Y(NH2)Te in Pnma by r2SCAN+rVV10 -> magnetic moment 0.0 μB/atom
Mn2IrPt in Fm-3m by DFT-PBE -> magnetic moment 0.0 μB/atom